First-principles data

rev-vdW-DF2 gives the reaction CCCC* → CCC* + C* on Si-terminated Mo3Si(110) (remark: this method missed its lab check) an activation energy from the adsorbed reactant of 1.94 eV. PBEsol + Boltzmann transport with a constant relaxation time gives ZrNiH (Cmcm) (r2SCAN structure, axes a < c < b) (remark: the same calculation in r2SCAN missed its lab check on Hall coefficients for a constant mean free path; so anisotropic that a polycrystal's value can lie far from the mean) an ordinary low-field Hall coefficient R_H for B ∥ a at 295 K (negative for electrons) of -0.293 ×10⁻¹⁰ m³/C, an initial slope dρ_H/dB of the ordinary Hall resistivity for B ∥ b at 295 K (negative if electron-like) of 0.293 ×10⁻¹⁰ m³/C, a low-field ordinary Hall coeff. (295 K, B ∥ c, n-type negative) of 2.79 ×10⁻¹⁰ m³/C and a low-field ordinary Hall constant at 295 K, averaged over field directions (positive if hole-like) of 0.930 ×10⁻¹⁰ m³/C. HISS predicts that near-interface regular Ga–O bond, a-Al2O3 on a-In3GaZn2O8 (0.4 Å into the amorphous Al2O3 from interface 1, total charge 0, reaction: Ga-O + H2 → Ga-H + H-O) (remark: one path at one site in one model; not checked against measurements) has an E_IS relative to neutral site + H2(g) of 0.32 eV, a TS energy referenced to the separated reactants, neutral site and gas-phase H2 of 1.76 eV and an energy of the reaction-path end point relative to the neutral site and H2 at infinite separation of 1.40 eV. r2SCAN+rVV10 predicts that a surface Co atom (bonded to 7 Si, and to Si of the adsorbate; 0.4 Å below the adsorbate-free surface's top heavy atom) beside reacted SiHMe3 (split into C3H9Si (on Co) and H (on Co and Si)) on adsorbate-free (111) surface of CoSi2 with Si/Co/Si as its top three atomic layers (coverage 0.91 per nm²) (remark: other products may be lower) has a length of the shortest cobalt–silicon bond of 2.22 Å, a longest Co-Si bond distance of 2.46 Å and a Co–Si bond length to the adsorbate of 2.47 Å. ωB97M-V without VV10//ωB97X-D3(BJ) predicts that gaseous SeF4 (name: selenium tetrafluoride) (remark: not checked against measurements) has an α_iso (static, electronic) of 4.92 Å^3. harmonic transition-state theory on r2SCAN+rVV10//rev-vdW-DF2 predicts that Al(CH3)ClF(a) → Al(CH3)Cl(a) + F(a) on IrAl(110)-Al/Ir (remark: the same calculation in rev-vdW-DF2 missed its lab check on barriers) has a log10 of the forward rate coefficient in s⁻¹ at 200 °C of 2.7, a log10 of the forward rate coefficient in s⁻¹ at 300 °C of 4.7, a log10 of the forward rate coefficient in s⁻¹ at 400 °C of 6.1, a log10 of the site-normalized backward rate constant in s⁻¹ at unit coverages, 300 °C of 12.3 and a log10 of the reactive sticking probability at 300 °C of 0.0. ωB97M-V//ωB97X-D3(BJ) predicts that electron-impact ion-pair formation from gas-phase Ga(AsH3) giving AsH3⁺ + Ga⁻ (remark: not checked against measurements; an atom's spin-orbit lowering may be too small) has a thermodynamic threshold energy at 0 K of 9.62 eV. rev-vdW-DF2 gives antimony replacing one host atom in the outermost plane of the rhodium (110) surface a Sb height above the topmost atoms of the clean surface of 0.27 Å, a Sb off-centering distance of 0.27 Å, a d_min(Sb–Rh) of 2.73 Å, a net charge on antimony (Bader partitioning) of 0.45 e and a maximum host-atom displacement of 0.04 Å.